First-principles data

We ran optB86b-vdW on r²SCAN geometries on dissolved Fe in Pd2Si (P-62m) (rich limits set by the pure elements or spontaneous vacancies, ignoring other compounds) (remark: not checked against measurements; this route is in doubt) and found that its activation energy for interstitial diffusion at equilibrium under Pd-rich conditions, referenced to the most stable site is 2.94 eV and its activation energy for interstitial diffusion at equilibrium under Si-rich conditions, referenced to the most stable site is 2.73 eV.
When Ge dissolved in orthorhombic Ni2Si (Pnma, orthorhombic) (element-rich limits at μi = μi(pure element) or where a vacancy formation energy reaches zero, other compounds neglected) is calculated with RPBE on r²SCAN geometries (remark: not checked against measurements), the activation energy for interstitial diffusion at equilibrium under Ni-rich conditions, referenced to the most stable site is 5.58 eV and the activation energy for interstitial diffusion at equilibrium under Si-rich conditions, referenced to the most stable site is 4.03 eV.
When Zn dissolved in trigonal Nb2N (P-31m, trigonal) (element-rich limits at μi = μi(pure element) or where a vacancy formation energy reaches zero, other compounds neglected) is calculated with optB86b-vdW on r²SCAN geometries (remark: not checked against measurements), the activation energy for interstitial diffusion at equilibrium under Nb-rich conditions, referenced to the most stable site is 3.57 eV and the activation energy for interstitial diffusion at equilibrium under N-rich conditions, referenced to the most stable site is 5.15 eV.
We ran DFT-r2SCAN on Mg dissolved in hexagonal MoP (P-6m2, hexagonal) (element-rich limits at μi = μi(pure element) or where a vacancy formation energy reaches zero, other compounds neglected) (remark: not checked against measurements) and found that its activation energy for interstitial diffusion at equilibrium under Mo-rich conditions, referenced to the most stable site is 5.37 eV and its activation energy for interstitial diffusion at equilibrium under P-rich conditions, referenced to the most stable site is 6.78 eV.